First-principles data

We ran detailed balance with unit sticking on r²SCAN+rVV10//rev-vdW-DF2 on BHF2 on Ru(0001) (remark: the same calculation in rev-vdW-DF2 missed its lab check on binding energies) and found that its log10 k_des(200 °C) in s⁻¹ is 2.2, its log10 k_des(300 °C) in s⁻¹ is 4.6 and its log10 k_des(400 °C) in s⁻¹ is 6.2.
We ran r2SCAN meta-GGA on oxygen vacancy in amorphous indium–gallium oxide (In:Ga atomic ratio 1:5) (remark: a learned potential made the glass; not checked against measurements; the RPA puts such levels lower in energy) and found that its standard deviation over samples of the +2/0 transition level, between each charge's most stable site is 0.11 eV.
When the conversion of B(OH)2(NHBH2) and H2O to BH2(NH2) and B(OH)3 in an aqueous medium (undissociated molecules at 1 mol/L in pure water, no explicit solvent) is calculated with LC-ωPBE-D3(BJ)/SMD//B3LYP-D4 (remark: checked against only a few measurements), the free energy of reaction ΔGr (T = 25 °C) is -45.9 kJ mol⁻¹.
When GaN in the flat-layer P6_3/mmc-type hexagonal structure (planarity imposed), with Ca on 4.17% and Ta on 2.08% of cation sites (stress-free, one quasi-random Ga45Ca2TaN48 cell) is calculated with r2SCAN meta-GGA (remark: not checked against measurements), the unit-cell dimension a is 3.339 Å and the lattice constant c is 4.724 Å.
When the point defect Ni_C in carbon in Fd-3m (net spin 2 μB at charge 0 and 3 μB at charge -1) is calculated with DD-r²SCAN (remark: the spin is unsure; such values missed their lab check), the photoluminescence linewidth at 0 K for recombination of a conduction-band electron with the defect in charge state 0 is 0.24 eV and the spectral width of the emission at T = 0 K (h⁺ capture, initial q = -1) is 0.23 eV.
We ran HSE06 (partly with r²SCAN force constants) + T-matrix and Boltzmann transport on Cl on N's site in wurtzite AlN in P63mc (charge +2, no free-carrier scattering, 1e20 defects/cm³, averaged over directions) (remark: the same calculation in r2SCAN missed its lab check on dopants that give free carriers; the defect's scattering is probably a little low) and found that its relative decrease in lattice thermal conductivity κL at 300 K is 51 % and its extra thermal resistivity at T = 300 K is 3.0 m K/kW.
When SrAu2 in Imma (r2SCAN structure, axes a < b < c) is calculated with LAK + Boltzmann transport with a constant mean free path (remark: the same calculation in r2SCAN missed its lab check), the apparent carrier conc. n_Hall at 295 K (from magnitude of avg. RH) is 1.87 ×10²² cm⁻³ and the μH/λ at 295 K (mean free path λ in nm) is 1.62 cm2/V·s.
When aqueous-phase Si–O bond scission by H3PO4 + H3O⁺ in the SiO2 model cluster Si(OSiH3)(OH)2-OSiH3 (3 further explicit waters, etchant at 1 mol/L, its parts already together, associative path) is calculated with ωB97M-V/C-PCM//B3LYP-D4 (remark: this method missed its lab check; the change with temperature is unreliable), the log10(k_Eyring/s⁻¹) per bond at 80 °C with 1 mol/L pre-associated etchant is 0.8 and the log10(k_Eyring/s⁻¹) per bond at 160 °C with 1 mol/L pre-associated etchant is 0.9.
We ran ωB97M-V/SMD//B3LYP-D4 on the third transition state in the aqueous cleavage of the Si-O bond of SiF3-OSi(OH)2F (a cluster model of SiO2) by water (3 further explicit waters, in pure water, associative path; at this point: H transfer) and found that its Si-O Wiberg bond order (bond to the leaving group) is 0.39, its IAO charge on the central Si atom is 2.03 e and its charge of the departing O atom in the intrinsic atomic orbital basis is -0.91 e.
We ran a mean-field microkinetic model on optB88-vdW//rev-vdW-DF2 (worse than guessing on published processes) on thermal PtSi ALD on PtSi(011) (Si termination, b < a < c) with PtCl2(CO)2 precursor followed by SiH2Cl2 co-reactant (doses: 10 Pa for 2 s then 100 Pa for 10 s, with 5 s purges) (remark: this model missed its lab check; growth from the precursor alone may be false; the model has no sink for the precursor's carbon, so any that stays limits growth; some by-products' volatility is assumed; saturation is unsure, as dense layers rebuild the surface; self-limited growth, off the film's composition) and found that its net Pt deposition per ALD cycle at 300 °C is 2.2 atoms/nm² and its net Si deposition per ALD cycle at 300 °C is 1.3 atoms/nm².
When an O atom (bonded to 2 In and 2 Zn; 3.63 Å from the defect) at an O vacancy holding two H (charge 0; as two H on metals; the missing O was bonded to 2 In and 2 Zn; nearest metals Zn at 1.9 Å, Zn at 2.3 Å, In at 2.4 Å, In at 2.6 Å and Zn at 2.7 Å) in a-InZnO (In:Zn = 1:3) is calculated with r2SCAN meta-GGA (remark: not checked against measurements; a learned potential made the glass; includes a lasting rearrangement of the glass; with the core hole its sign may differ), the ΔEB(O 1s, initial state) with respect to the pristine-film O average is 0.42 eV and the initial-state O 1s core-level shift (CLS) from the same atom's binding energy in the pristine structure is 0.15 eV.
When a lone Ru adatom on stepped Pt(111) at the B step (triangular microfacet) is calculated with transition-state theory on PBEsol (remark: the same calculation in r2SCAN+rVV10 missed its lab check on barriers), the jump rate per path parallel to the step at its foot, 25 °C is 6.0 s⁻¹, the jump rate per path parallel to the step at its foot, 100 °C is 1300 s⁻¹, the jump rate per path parallel to the step at its foot, 250 °C is 550000 s⁻¹ and the jump rate per path parallel to the step at its foot, 400 °C is 1.6e+07 s⁻¹.
We ran scalar-relativistic LDA on an isolated pair of neutral Kr and Te atoms (lowest electronic state found, relative to the separate atoms) (remark: not checked against measurements) and found that its interaction potential at an internuclear distance of 0.7 Å is 939.6 eV, its interaction potential at an internuclear distance of 0.8 Å is 571.1 eV, its interaction potential at an internuclear distance of 0.9 Å is 356.3 eV, its interaction potential at an internuclear distance of 1 Å is 231.4 eV, its interaction potential at an internuclear distance of 1.1 Å is 155.1 eV and its interaction potential at an internuclear distance of 1.2 Å is 105.9 eV.
We ran r²SCAN+rVV10 on a lone Ir atom adsorbed on W(110) with both in-plane lattice constants expanded by 1.5% (remark: this method missed its lab check on metal adatoms) and found that its Ead, free-atom reference (negative for exothermic adsorption) is -7.889 eV.
We ran LAK on r²SCAN geometries on an O vacancy (charge +1; the missing O was bonded to 1 In, 1 Ga and 1 Zn; nearest metals Ga at 1.9 Å, Zn at 2.3 Å, In at 2.6 Å, Zn at 3.0 Å and In at 3.5 Å) in amorphous phase of In-Ga-Zn-O with 4:2:3 cation stoichiometry (remark: not checked against measurements; a learned potential made the glass; it may ionize in a larger cell; this form is never the stable one in HSE06) and found that its square root of the second central moment of the full EPR spectrum due to In, Ga and H hyperfine interactions is 118.7 mT, its square root of the second central moment of the full EPR spectrum due to In, Ga and H hyperfine interactions without the nucleus contributing most is 15.8 mT and its spin PR (fraction of the ~170-atom supercell) is 0.027.
When the point defect S_O in indium gallium zinc oxide in P2/m (with its cations ordered, on the O site with 2 Ga + 2 Zn neighbours at a mean 2.03 Å, net spin 0 μB at charge +2 and 1 μB at charge +1, in a metastable form at charge +2) is calculated with HSE06 hybrid DFT (remark: one charge is never the lowest (negative U)), the ε(+2/+1) − Ev is 0.98 eV and the Ec − ε(+2/+1) is 2.04 eV.